1. diamond cubic silicon (space group #227), Ir in an interstitial position (Ir<sub>i</sub>), charge 0, spin 1/2, about Cs symmetry, nucleus: Si with 4 Si at 2.35 to 2.36 Å, 8.12 Å from the atom with the most spin, mean of 2 alike: HSE (remark: the isotropic part lacks core polarization) smallest-magnitude principal value of the ²⁹Si hyperfine tensor -11.2 MHz, ²⁹Si hyperfine parameter A<sub>2</sub> (principal values ordered by magnitude) -11.3 MHz, silicon-29 hyperfine interaction along the principal axis of strongest coupling -15.6 MHz